compound, space group, case, method, remark, result
a-InGaZnO (In:Ga:Zn = 1:3:2), -, "O vacancy holding one H (charge 0; as H on metal; the missing O was bonded to 3 Ga; nearest metals Ga at 1.9 Å, Ga at 1.9 Å, Ga at 2.5 Å, Ga at 3.3 Å and Ga at 3.3 Å)", r2SCAN, not checked against measurements; a learned potential made the glass; this form is never the stable one in HSE06, "root-mean-square width of the entire electron spin resonance spectrum arising from indium, gallium and hydrogen hyperfine interactions 69.4 mT; standard deviation of the complete electron paramagnetic resonance line shape from hyperfine coupling to all indium, gallium and hydrogen nuclei but the single largest contributor 7.4 mT; spin PR (fraction of the ~170-atom supercell) 0.041"
an As dangling bond (backed by three Ga) near the interface of HfO2 on GaAs(110), -, "1.2 Å into the GaAs from interface 2, the lower (110) face of GaAs against HfO2, total charge 0, reaction: As• + H2 → As-H + H", HISS, "one path at one site in one model; the dangling bond's spin starts on another atom; the released atom ends up bonded, not free; not checked against measurements", "IS energy referenced to the separated reactants, neutral dangling bond and gas-phase H2 0.36 eV; saddle-point energy relative to the neutral dangling bond and H2 at infinite separation 1.29 eV; energy change from the isolated neutral dangling bond and gaseous H2 to the final state 0.22 eV; total-energy change from separated reactants to separated products 1.45 eV"
w-Al0.67Sc0.33N with 2.08% As on the anion sublattice, -, "σ = 0, monodomain, single SQS configuration, Al32Sc16N47As", PBEsol, not checked against measurements, C11 288 GPa; C12 147 GPa; C13 126 GPa; C33 194 GPa; C44 92 GPa
amorphous InGaZnO4, -, "O atom (bonded to 1 In and 3 Zn; 3.71 Å from the defect) at interstitial H (charge +1; as a hydroxyl; nearest metals Ga at 2.3 Å, Ga at 2.4 Å, Zn at 2.6 Å, Zn at 2.6 Å and Ga at 2.9 Å)", HSE06 on r2SCAN geometries, such values missed their lab check; a learned potential made the glass, ¹⁷O quadrupolar coupling constant C_Q 2.87 MHz
"vacancy-compensated Y-doped Pca2₁ ZrO2, Y on 6.25% of cation sites and vacancies on 1.56% of O sites", -, "Zr30Y2O63 SQS (one configuration), (001) film strained biaxially by +1%, collective polarization reversal with role reversal of polar and spacer layers", PBEsol, not checked against measurements, polarisation switching barrier 29.9 meV per formula unit; total energy change on polarization reversal with the dopant configuration frozen 13.4 meV per formula unit; spontaneous polarization P_s (half the switched charge along c) 45.2 μC/cm²
NH2NH adsorbed on Rh(111) with an F precoverage of 9.9 nm⁻², -, 1.01 nm² of surface per periodic cell, r2SCAN+rVV10//rev-vdW-DF2, the same calculation in rev-vdW-DF2 missed its lab check on clean surfaces; the slab's lower magnetic state isn't used, formation energy relative to NH3(g) and H2(g) -0.41 eV; change in adsorption energy relative to the clean surface (positive = weaker binding) -0.83 eV
bixbyite In2O3, -, "Ge incorporated on the In sublattice, In site with S6 symmetry, charge state +1, free-carrier scattering neglected, defect concentration 1 × 10²⁰ cm⁻³", r2SCAN + T-matrix and Boltzmann transport, this method missed its lab check on dopants that give free carriers; the defect's scattering is probably a little low, suppression of the phonon thermal conductivity at 300 K 4.8 %; defect contribution to the thermal resistivity at 300 K 3.7 m K/kW
AlH2Cl/Al3Ti(110) (Al-terminated), -, -, detailed balance with unit sticking on rev-vdW-DF2, this method missed its lab check on binding energies, base-10 logarithm of the desorption rate constant in s⁻¹ at 200 °C -2.4; base-10 logarithm of the desorption rate constant in s⁻¹ at 300 °C 0.9; base-10 logarithm of the desorption rate constant in s⁻¹ at 400 °C 3.3
HfN, Fm-3m, "aluminum impurity atoms dissolved, Δμ_i ≤ 0 and vacancy E_f ≥ 0 as the only bounds on the rich limits, no limits from other compounds", PBEsol on r2SCAN geometries, not checked against measurements, "equilibrium interstitial diffusion activation energy Q in the Hf-rich limit, measured from its lowest-energy site 9.56 eV; equilibrium interstitial diffusion activation energy Q in the N-rich limit, measured from its lowest-energy site 11.46 eV"
"m-HfO2(-111) surface with mixed hydroxylation, 2.3 bridging and 2.3 terminal OH per nm²", -, "reaction Mo(CO)6 → Mo(CO)5* + CO (neutral ligand's displacement), cell cross-section 1.31 nm² parallel to the surface", transition-state theory on r2SCAN+rVV10, not checked against measurements; the barrier may be largely the molecule's release from another site, "decadic logarithm of the rate per available site in 1/s, from the gas phase over the barrier, at 1 Torr and 100 °C -3.6; decadic logarithm of the rate per available site in 1/s, from the gas phase over the barrier, at 1 Torr and 200 °C -2.8; decadic logarithm of the rate per available site in 1/s, from the gas phase over the barrier, at 1 Torr and 300 °C -2.2; decadic logarithm of the rate per available site in 1/s, from the gas phase over the barrier, at 1 Torr and 400 °C -1.8"
amorphous SiO2 with 4.1 OH per nm², -, "reaction O-H* + LaCp3 → O-La(C5H5)2* + CpH (LaCp3 = tris(cyclopentadienyl)lanthanum), 1.45 nm² cell", HSE06-D3(BJ)//r2SCAN+rVV10, r2SCAN+rVV10 missed its lab check on barriers; one patch of a glass that a learned potential made; the slab has a lower form, E_a from the adsorbed state 0.79 eV; transition-state energy referenced to the reactants at infinite separation -0.82 eV
O atom elimination from WOS upon gas-phase electron capture to leave the WS⁻ anion, -, -, CCSD(T)//ωB97X-D3(BJ), not checked against measurements; some of this molecule's thresholds have a large triples correction; a ground state's spin is unsure, thermodynamic threshold (T = 0 K) 5.43 eV
wurtzite ZnO, P63mc, "interstitial K, in the lowest form on its migration path", r2SCAN, a rival form or path lies close; not checked against measurements, "min eig(P_ij), elastic dipole tensor, q = +1, E_F − E_VBM = 0 (positive for expansion) 15.9 eV; middle eigenvalue of the elastic dipole tensor, charge state +1, E_F at the valence band maximum (positive for lattice expansion) 17.5 eV; highest elastic dipole principal value for the defect with charge +1, Fermi level at the top of the valence band (expansion positive) 24.2 eV"
the reaction Ir(CH2CHCH2)(CO)3* → Ir(CH2CHCH2)(CO)2* + CO* on Ir(111), -, -, rev-vdW-DF2, this method puts whole depositions too far uphill; a bond is so stretched that an adsorbate may be little more than its pieces; a ligand is bound by another atom than usual, "energy change of the surface reaction, each species adsorbed on its own -0.74 eV"
atomic fluorine adsorbed on the clean (0001) facet of Re, -, surface coverage 0.95 /nm², r2SCAN+rVV10, -, "total Bader charge summed over the adsorbate atoms, net of nuclear charge -0.70 e; adsorbate-induced work function change -0.01 eV; size of the Hirshfeld-partitioned spin moment on the adsorbed species 0.00 Bohr magnetons"
pseudomorphic GaP on Si(001), -, mean line of the regular P atoms inside the GaP in a stack, PBEsol on HSE06 geometries, one small model of the interface, RMS deviation of per-atom initial-state P 2p shifts from their mean 0.01 eV
4H-SiC(0001) with each outermost Si capped by one OH, -, "surface O atom (bonded to H and Si, and to Al of the adsorbate; level with the adsorbate-free surface's top heavy atom; one of 3 alike) beside intact adsorbed AlCl3, at a coverage of 1.02/nm²", r2SCAN+rVV10, an idealized termination, O-H bond distance 0.98 angstrom; O-Si bond distance 1.69 angstrom; distance from surface O to the bonded Al atom of the adsorbate 2.04 angstrom
gaseous GaCl2(dmae), -, name: dichloro(2-dimethylaminoethoxo)gallium, r2SCAN-D4//ωB97X-D3(BJ), not checked against measurements, IP_vert 9.22 eV; adiabatic ionization energy 8.83 eV; adiabatic electron affinity (rearranged anion) 0.51 eV; E(neutral) − E(anion) at the rearranged anion geometry 3.06 eV
CH3CHCHC(CH3)O adsorbed on Al-terminated θ-CuAl2(001), -, -, detailed balance with unit sticking on optB88-vdW//rev-vdW-DF2, the same calculation in rev-vdW-DF2 missed its lab check on binding energies, base-10 logarithm of the desorption rate constant in s⁻¹ at 200 °C -6.7; base-10 logarithm of the desorption rate constant in s⁻¹ at 300 °C -2.2; base-10 logarithm of the desorption rate constant in s⁻¹ at 400 °C 0.9
hydroxylated α-Al2O3(0001) with 15.3 bridging OH/nm², -, "reaction O-H* + AlEt3 → O-AlEt2* + C2H6 (first ligand exchange), cell cross-section 1.37 nm² parallel to the surface", transition-state theory on ωB97M-V//r2SCAN+rVV10, r2SCAN+rVV10 missed its lab check on barriers; a higher saddle may lie on the way, "log k (base 10, s⁻¹) referenced to the adsorbed state, T = 100 °C 3.2; log k (base 10, s⁻¹) referenced to the adsorbed state, T = 200 °C 5.2; log k (base 10, s⁻¹) referenced to the adsorbed state, T = 300 °C 6.5; log k (base 10, s⁻¹) referenced to the adsorbed state, T = 400 °C 7.4"
perovskite CaTiO3 with 3 Zr for Ti in 8 formula units, -, "one quasi-random cell, stress-free, space group P1, pseudocubic axes a ≤ b ≤ c", PBEsol, "not checked against measurements; the cell is polar, so this may be a frozen ferroelectric's response; includes local shifts around the defects", ionic polarization P_ion (nominal charges) 6.5 μC/cm²
orthorhombic MoB, -, -, RPBE + Boltzmann transport, the same calculation in r2SCAN missed its lab check, "phonon-limited electrical resistivity along a at 295 K 17.3 μΩ-cm; electron-phonon resistivity at 295 K along [010] 13.7 μΩ-cm; electrical resistivity due to phonon scattering at 295 K, current along c 11.7 μΩ-cm; ρ_ph,avg at 295 K (average over directions) 13.9 μΩ-cm"
H_i in a-In-Ga-O (In:Ga = 1:5), -, "simulation cell of 180 atoms, sample ID 7", r2SCAN + transition-state theory, "a learned potential made the glass; the activation energy is too high, to judge by measurements", "diffusion activation energy of the defect (charge state +1, 100–400 °C) 1.19 eV; log₁₀(D₀ / cm² s⁻¹) for charge state +1, 100–400 °C -1.4"
"antipolar orthorhombic (Pbca) Hf0.5Zr0.5O2 doped with 3.12 cat.% Mg, charge-compensated by oxygen vacancies on 1.56% of the O sites", -, "-1% biaxial strain relative to the polar phase's (111) plane, lowest-energy orientation for this phase, one Zr16Hf15MgO63 SQS cell", HSE06 on r2SCAN+rVV10 geometries, not checked against measurements, relative energy with respect to the ferroelectric Pca2_1 film -10.9 meV per formula unit